Computed values

With r2SCAN+rVV10 + harmonic transition-state theory on rescaled rev-vdW-DF2 geometries and vibrations, we obtain for hydrogen outdiffusion at the copper (100) surface (re-emergence of the weakest-bound H (15.4 nm⁻², 9/cell) from the most stable site up to 2.15 Å under the surface to the most stable surface site, other adatoms remaining on top, no tunneling) (remark: not checked against measurements; a host atom moved far off its site; metastable, as a structure with another adatom moved lies lower; rough, as the saddle is mainly a motion of other atoms; the saddle leads to a state with another adatom moved) a log10 of the rate constant in s⁻¹ (200 °C) of 8.8, a log10 of the rate constant in s⁻¹ (300 °C) of 9.5 and a log10 of the rate constant in s⁻¹ (400 °C) of 10.0. Calculations on AlSb (F-43m) at a substitutional Be doping level of 2.7×10²⁰ cm⁻³ (Al-site dopant fraction x = 1.56%) (without spin-orbit coupling, r2SCAN+rVV10 cell size and shape kept as before doping, periodically spaced neutral dopants) with DFT (r2SCAN) (remark: the same calculation in HSE06 missed its lab check) yield an optical effective mass (undoped host with as many holes in rigid bands) of 0.400 m_e and a unscreened plasma energy (undoped host with as many holes in rigid bands) of 0.960 eV. Calculations on a Cl atom (bonded to Ta; Cl-Ta 2.23 Å) of intact adsorbed TaCl5 on (101)-oriented α-cristobalite SiO₂ with 4.9 × 10¹⁴ surface F atoms/cm² (coverage 0.61 × 10¹⁴ cm⁻²) with r2SCAN+rVV10 yield a height above the adsorbate-free surface's top heavy atom of 4.0 Å. Calculations on the reaction Cu(CH3COO)* + Cl* + CH3COOH(g) → Cu(CH3COO)2* + HCl(g) at a top Cu atom (originally bonded to 4 Cl) on CuCl₂ (001) (1.67 nm² supercell) with HSE06-D3(BJ)//r2SCAN+rVV10 (remark: not checked against measurements; a lower magnetic state may exist) yield a reaction energy of the ligand's uptake of 0.56 eV. With LAK on r2SCAN geometries, we obtain for a Ga atom (bonded to 4 O; to 5 O without the defect; 3.37 Å from the defect) at interstitial H (charge -1; as a hydroxyl; nearest metals Zn at 2.3 Å, In at 2.6 Å, Ga at 2.8 Å, In at 2.9 Å and Zn at 3.0 Å) in amorphous oxide with a metal composition of In:Ga:Zn = 5:1:3 (remark: such values missed their lab check; a learned potential made the glass; it may ionize in a larger cell; metals trap two of the electrons, and in HSE06 such forms are almost never as stable as charge +1) a quadrupole coupling C_Q of ⁷¹Ga of 15.1 MHz. With HSE06 on r2SCAN+rVV10 geometries, we obtain for layered hexagonal (held flat) GaN with Zn on 16.7% of the cation sites and Zr on 16.7% of the cation sites (clamped to the wurtzite phase's (0001) plane at +2% biaxial strain, one quasi-random Ga32Zn8Zr8N48 cell) (remark: not checked against measurements) an energy relative to the wurtzite film of 284.8 meV per formula unit. With r2SCAN with half a core hole, we obtain for the O atom (of those within 4 Å) whose 1s level changes most at an O vacancy (charge +2) in amorphous oxide with a metal composition of In:Ga:Zn = 1:3:6 (remark: such values missed their lab check; a learned potential made the glass; some sites aren't minima in HSE06; most sites include a lasting rearrangement of the glass) a centroid of the O K-edge absorption (over 528 to 548 eV, with 1 eV broadening, calibrated to ZnO's measured peak, mean over 37 sites) of 538.85 eV, a centroid of the O K-edge absorption (over 528 to 548 eV, with 1 eV broadening, calibrated to ZnO's measured peak, lowest of 37 sites) of 538.35 eV, a centroid of the O K-edge absorption (over 528 to 548 eV, with 1 eV broadening, calibrated to ZnO's measured peak, highest of 37 sites) of 539.54 eV, a scatter (1σ) of the centroid of the O K-edge absorption (over 37 sites) of 0.26 eV, a centroid of the O K-edge absorption (over 528 to 548 eV, with 1 eV broadening, calibrated to ZnO's measured peak, mean over the 4 sites where it's bonded to 2 Ga and 1 Zn) of 539.19 eV and a centroid of the O K-edge absorption (over 528 to 548 eV, with 1 eV broadening, calibrated to ZnO's measured peak, mean over the 3 sites where it's bonded to 2 Ga and 2 Zn) of 538.62 eV. With r2SCAN+rVV10//rev-vdW-DF2, we obtain for the reaction (CH3)2NNH2* → N(CH3)2* + NH2* on Mo(110) precovered with 10.7 NH per nm² (1.12 nm² cell) (remark: the same calculation in rev-vdW-DF2 missed its lab check on clean surfaces' barriers; any barrier to entering the layer is left out; further bonds break past the saddle) an energy of the transition state relative to the gas-phase reactant of 0.07 eV. With rev-vdW-DF2, we obtain for CH3C(CH2)(CH3)N adsorbed on Si-terminated Mo3Si(110) precovered with 14.8 N per nm² (1.35 nm² cell) (remark: the surface itself rearranges; the layer rearranges into a lower form than its reference; the layer has a lower arrangement that the search missed; may include a further rebuilding of the surface) a shortest bond from adsorbate C to surface Si of 1.87 Å, a shortest bond from adsorbate N to surface Si of 1.71 Å, a shortest bond from adsorbate N to surface Mo of 2.14 Å, a longest C-C bond length within the adsorbate of 1.57 Å and a C-N bond length within the adsorbate of 1.49 Å. With DFT (r2SCAN), we obtain for substitutional Sb on Si sites at the WSi₂(110)/TiN(111) interface (tetragonal WSi₂, N-terminated TiN) (one solute per 0.71 nm² of interface, lattice-matched at 4:9 surface cells with a 0.2° twist, mismatch strain of 1.2% and 0.4% taken up by TiN) (remark: not checked against measurements; an idealized interface, with no sites tried inside the TiN) a segregation energy from a substitutional site in bulk WSi2 (negative if bound) (most stable site) of -1.79 eV. Calculations on Zn₂SnO₄ (P₄₁₂₂) with Cl/(Cl+O) = 1.56% (7.7×10²⁰ cm⁻³) (periodic array of neutral dopants, site beside 3 Zn and 1 Sn, at the undoped r2SCAN lattice, no spin-orbit coupling) with TASK on r2SCAN geometries (remark: the same calculation in HSE06 missed its lab check) yield a computed change in the band gap (undoped host with as many electrons in jellium) of -0.028 eV, a rise of the absorption edge (undoped host with as many electrons in jellium) of 0.858 eV, an optical effective mass (undoped host with as many electrons in jellium) of 0.414 m_e and a unscreened plasma energy (undoped host with as many electrons in jellium) of 1.60 eV. With ωB97X-D3(BJ), we obtain for the gas-phase conversion of MoOCl₄ to MoOBrCl₃ via protonolysis by HBr with release of HCl a Mo-Br distance (new bond in the first product) of 2.42 Å, a Mo-Br Mayer bond order (new bond in the first product) of 1.11, a Hirshfeld charge on the Mo in the first product of 0.79 e, a H-Cl distance (new bond in the second product) of 1.28 Å and a H-Cl Mayer bond order (new bond in the second product) of 0.99. With DFT (r2SCAN), we obtain for Si on Al's site next to a vacancy of Al in wurtzite AlN in P63mc (charge -2, C1 symmetry, atom: the defect's Si, with 4 N as neighbours) an on-site force constant (stiffest axis, with all other atoms held) of 41.9 eV/Å², an on-site force constant (middle axis, with all other atoms held) of 28.5 eV/Å² and an on-site force constant (softest axis, with all other atoms held) of 26.1 eV/Å². With r2SCAN-D4/SMD//B3LYP-D4 with no outer waters, we obtain for the aqueous equilibrium [Ge(OH)6]²⁻ + C6H5NO2 ⇌ [Ge(C6H4NO2)(OH)5]²⁻ + H2O (ligand, in any protonation state: picolinate) (remark: not checked against measurements, and ωB97M-V/SMD's mean absolute error on binding constants is 9.3 log units) a log10 of the equilibrium constant at 25 °C of 5.6. Calculations on Sb on a Si site at the Si-terminated NiSi₂(111)/N-terminated TiN(111) coincidence interface (most open Si site, solute density 1/0.88 nm⁻², coincidence cell 7:12, twist 10.9°, ε(TiN) = -2.8%, -2.8%) with DFT (r2SCAN) (remark: not checked against measurements; an idealized interface, with no sites tried inside the TiN) yield a segregation energy from a substitutional site in bulk NiSi2 (negative if bound) of -1.23 eV. Calculations on the aqueous cleavage of the Si-O bond of Si(OH)-O at a corner of the cube Si8O12, whose other corners bear H (a cluster model of SiO2) by HF2⁻ (3 additional explicit H₂O, etchant at 1 mol L⁻¹, associative reaction path) with B3LYP-D4/C-PCM (remark: this method missed its lab check) yield a Gibbs energy rise at 25 °C (between the two points that set ωB97M-V's barrier) of 53.3 kJ/mol. Calculations on an O atom (neighbours Zn at 2.05 Å (which has 4 O), In at 2.08 Å (4 O), In at 2.10 Å (6 O), In at 2.17 Å (5 O); 2.25 Å from the defect) at an O vacancy (charge +2; the missing O was bonded to 1 In and 3 Zn; nearest metals Zn at 1.9 Å, Zn at 2.4 Å, Zn at 2.4 Å, In at 2.6 Å and Zn at 3.1 Å) in amorphous oxide with a metal composition of In:Ga:Zn = 2:1:2 with LAK ΔSCF on r2SCAN geometries (remark: not checked against measurements; a learned potential made the glass; without the cell's charged background, about 0.2 eV higher per unit of positive charge) yield a core-level O 1s binding-energy shift (relative to its element's mean in the defect-free film) of 0.56 eV. With DFT (r2SCAN), we obtain for threefold-coordinated Si atom bonded to two Si and one O, close to the HfSiO₄/Si(001) interface (0.7 Å into the Si from interface 1, the upper (001) face of Si against HfSiO4, total charge 0, reaction: Si• + H2O → Si-OH + H) (remark: one path at one site in one model; the released atom ends up bonded, not free; more than one step, with one saddle converged; not checked against measurements) an energy of the transition state relative to the neutral dangling bond alone and H2O in the gas of 0.22 eV. With RPBE at r2SCAN's lattice, we obtain for a boron vacancy defect complexed with a carbon atom occupying an arsenic lattice site (VB–CAs) in cubic boron monoarsenide (charge 0, C3v symmetry, local vibrational mode: the highest of 5, 2-fold degenerate) (remark: another spin is lower in r2SCAN) a harmonic wavenumber (64-site cell, one k-point) of 914 cm-1. Calculations on HF-loaded (8.1 per nm²) GaN(101̄0) with one F bound to each top Ga and one H bound to each top N (0.99 nm² supercell) with r2SCAN+rVV10 (remark: a rebuilt layer, which a real surface needn't reach) yield a mean Bader charge (added H bonded to 1 N) of 0.40 e and a mean H-N bond length (added H bonded to 1 N) of 1.020 Å. Calculations on an O atom (bonded to 2 In and 2 Zn; 2.84 Å from the defect) at interstitial H (charge -1; as H on metal; nearest metals Zn at 1.6 Å, Zn at 1.7 Å, Zn at 3.2 Å, Zn at 3.2 Å and Zn at 3.2 Å) in amorphous In-Zn-O with In:Zn = 1:2 with DFT (r2SCAN) (remark: not checked against measurements; a learned potential made the glass; usually not the lowest form at this charge; without the cell's charged background, about 0.2 eV higher per unit of positive charge; with the core hole its sign may differ) yield an initial-state O 1s binding-energy shift (relative to its element's mean in the defect-free film) of -0.44 eV and an initial-state O 1s binding-energy shift (relative to the same atom without the defect) of -0.51 eV. With rev-vdW-DF2, we obtain for ZrSSe on ZrS₂ with the S plane at the interface (S-Zr-Se upward), sliding from AbC AbC to AbC BcA stacking (stacking listed bottom to top, anions in uppercase, layers strained to a common in-plane lattice constant) (remark: not checked against measurements; sensitive to the choice of valence shells) an interlayer binding energy (in AbC AbC stacking) of 19.19 meV/Å², a sliding barrier (out of AbC AbC stacking) of 31.39 meV per unit cell, a sliding barrier per area (out of AbC AbC stacking) of 2.669 meV/Å², a sliding barrier (out of AbC BcA stacking) of 2.30 meV per unit cell and a peak interlayer shear stress (out of AbC AbC stacking) of 474 MPa. With PBEsol on r2SCAN geometries, we obtain for one impact of a neutral 25 eV Ar atom on hydroxylated m-HfO₂(1̄11) (2.3 terminal + 2.3 bridging OH nm⁻²) (normal incidence aimed 0.89 Å from one O and 1.97 Å from another, these lying 1.8 Å and 1.3 Å below the top respectively, slab at 0 K, at F_max on the projectile) (remark: not checked against measurements; one trajectory, not a mean) a potential energy (relative to the slab at rest and the projectile far away) of 12.38 eV. With DFT (r2SCAN), we obtain for an ordered alloy with S on 1 of 16 W sites in W in Im-3m (neutral W15S cell of symmetry P4mm, in tension along [100], other stresses relaxed) (remark: the cell distorts with no load, and only one orientation of that was followed) a true tensile stress (at 1% tensile strain) of 3.48 GPa, a true tensile stress (at 2.5% tensile strain) of 8.21 GPa, a true tensile stress (at 5% tensile strain) of 14.9 GPa, a true tensile stress (at 7.5% tensile strain) of 20.2 GPa, a true tensile stress (at 8.8% tensile strain) of 21.9 GPa and a true tensile stress (at 10% tensile strain) of 23.1 GPa.